Crystal  Symmetry  Functional  Volume [Å³/atom]
MgVO₂  Fd3̄m  r2SCAN  9.6
W₃O₇  P3  r2SCAN  11.3
MgIn₂F₄  P4₂/mbc  r²SCAN+rVV10  17.0
MgAl₂Te₄  Fd3̄m  r²SCAN+rVV10  28.7
TiTa₂InB₄  Pmmm  r2SCAN  11.7
W₂Ni₃P  R3̄m  r2SCAN  11.8
Ir₂HfIn  I4/mmm  r2SCAN  16.9
La2ScAlO6  I4/m  r2SCAN  12.0